DFT results

We ran PBEsol ΔSCF on r2SCAN+rVV10 geometries on a surface Zn atom (bonded to 5 O; 1.2 Å below the adsorbate-free surface's top heavy atom; one of 2 alike) beside reacted H2S (split into SH (on Zn) and H (on O)) on hydroxylated wz-ZnO(0001) (5.6 μ-OH nm⁻²) (coverage 0.92 per nm²) (remark: its lab check passed, but had no case like this; the slab has an unscreened polarization field; the slab's own field lowers the top's lines by roughly 0.2 eV against the substrate's; its calibration, in a metal, may not carry over; other products may be lower) and found that its Zn 2p3/2 core-level binding energy (CLBE, from the surface's pre-adsorption vacuum level, aligned to one measured peak) is 1024.25 eV.
When a Zn atom (bonded to 2 C, and to O and Al of the surface) of intact adsorbed ZnEt2 on clean α-Al2O3(0001) slab (coverage 0.73 per nm²) is calculated with PBEsol ΔSCF on r2SCAN+rVV10 geometries (remark: its lab check passed, but had no case like this; its calibration, in a metal, may not carry over; at best metastable, as a reacted form is lower), the Zn 2p3/2 core-level binding energy (CLBE, from the surface's pre-adsorption vacuum level, aligned to one measured peak) is 1027.60 eV.
When a surface Zn atom (bonded to 4 O; 2.6 Å below the adsorbate-free surface's top heavy atom; one of 2 alike) beside reacted SiMe3Cl (split into C3H9Si (on O) and Cl (on In)) on amorphous InGaZnO4 with 6.9 OH per nm² (coverage 0.86 per nm²) is calculated with PBEsol ΔSCF on r2SCAN+rVV10 geometries (remark: its lab check passed, but had no case like this; one small patch, and a learned potential made the glass; the surface is metastable, as it has a lower form; its calibration, in a metal, may not carry over; other products may be lower), the Zn 2p3/2 core-level binding energy (CLBE, from the surface's pre-adsorption vacuum level, aligned to one measured peak) is 1026.01 eV.
When a Zn atom (in C2H5Zn; bonded to C, and to As of the surface) of reacted ZnEt2 (split into C2H5Zn (on As) and C2H5 (on Ga)) on bare GaAs(110) surface (coverage 0.74 per nm²) is calculated with HSE06 ΔSCF on r2SCAN+rVV10 geometries (remark: its lab check passed, but had no case like this; its calibration, in a metal, may not carry over; other products may be lower), the Zn 2p3/2 core-level binding energy (CLBE, from the surface's pre-adsorption vacuum level, aligned to one measured peak) is 1027.40 eV.
When a surface Zn atom (bonded to 4 S; 2.0 Å below the surface's top heavy atom; one of 6 alike) of bare zinc-blende ZnS(110) is calculated with PBEsol ΔSCF on r2SCAN+rVV10 geometries (remark: its lab check passed, but had no case like this; its calibration, in a metal, may not carry over), the binding energy Eb of the zinc 2p3/2 level with respect to the vacuum level on a scale anchored to one measured peak is 1027.18 eV.
We ran RPBE ΔSCF on r2SCAN+rVV10 geometries on a Zn atom (in CH3Zn; bonded to C, and to 2 Ru of the surface) of reacted ZnMe2 (split into CH3Zn (on Ru) and CH3 (on Al and Ru)) on bare RuAl(110) surface (coverage 1.00 per nm²) (remark: its lab check passed, but had no case like this; its calibration, in a metal, may not carry over; other products may be lower) and found that its EB(Zn 2p3/2) (EF = 0, calibrated to one experimental line) is 1020.89 eV.
We ran r2SCAN ΔSCF on HSE06 geometries on the mean line of the regular Zn atoms inside the amorphous InGaZn4O7 in a stack of a-Al2O3/a-InGaZn4O7 stack (remark: one small model of the interface) and found that its Zn 2p3/2 peak position (binding energy, amorphous InGaZn4O7 VBM at zero, calibrated to one experimental peak) is 1019.88 eV.
We ran r2SCAN ΔSCF on r2SCAN+rVV10 geometries on a Zn atom (bonded to 2 Cl) of gaseous zinc dichloride (ZnCl2) (isolated molecule) (remark: its lab check passed, but lacked some of these elements; its calibration, in a metal, may not carry over) and found that its binding energy Eb of the zinc 2p3/2 level with respect to the vacuum level on a scale anchored to one measured peak is 1030.74 eV.
When a Zn atom (bonded to 2 C, and to 2 O of the surface) of intact adsorbed ZnEt2 on hydroxylated monoclinic HfO2(-111), with 2.3 terminal OH and 2.3 bridging OH per nm² (coverage 0.76 per nm²) is calculated with HSE06 ΔSCF on r2SCAN+rVV10 geometries (remark: its lab check passed, but had no case like this; its calibration, in a metal, may not carry over), the Zn 2p3/2 core-level binding energy (CLBE, from the surface's pre-adsorption vacuum level, aligned to one measured peak) is 1026.19 eV.
We ran r2SCAN ΔSCF on HSE06 geometries on the mean line of the regular Zn atoms inside the amorphous InGaZnO4 in a stack of a-SiO2/a-InGaZnO4 stack (model 2) (remark: one small model of the interface) and found that its Zn 2p3/2 peak position (binding energy, amorphous InGaZnO4 VBM at zero, calibrated to one experimental peak) is 1019.67 eV.
We ran RPBE ΔSCF on r2SCAN+rVV10 geometries on a Zn atom (in C2H5Zn; bonded to C, and to 2 Si and 2 Ni of the surface) of reacted ZnEt2 (split into C2H5Zn (on Ni and Si) and C2H5 (on Si)) on clean (010) face of orthorhombic NiSi (Pnma, shortest axis b) (coverage 0.44 per nm²) (remark: its lab check passed, but had no case like this; the thin slab distorts; the surface is metastable, as it has a lower form; its calibration, in a metal, may not carry over; other products may be lower) and found that its EB(Zn 2p3/2) (EF = 0, calibrated to one experimental line) is 1021.25 eV.
When the mean line of the regular Zn atoms inside the amorphous InGaZnO4 in a stack of amorphous Al2O3 on amorphous InGaZnO4 is calculated with PBEsol ΔSCF on HSE06 geometries (remark: one small model of the interface), the Zn 2p3/2 peak position (binding energy, amorphous InGaZnO4 VBM at zero, calibrated to one experimental peak) is 1019.91 eV.